Crystal  Symmetry  Case  Functional  Remark  Result  observed
CO2  P42/mnm  pressurized to 2 GPa  DSH  -  computed minimum vertical band gap 12.44 eV  -
Pb3CdTe4  Amm2  -  HSE06  -  computed minimum vertical band gap 1.183 eV; harmonic mean of the directional hole effective masses 0.164 mₑ  -
MgGeAl2In2O8  Cm  -  DD-r²SCANH  -  computed minimum vertical band gap 4.709 eV  -
rock-salt CdSe  -  uniaxial strain ∥ [001]: -0.75%  HSE06  doubtful  computed minimum vertical band gap 1.799 eV  unstrained CdSe (hexagonal, P63mc): band gap = 1.8 eV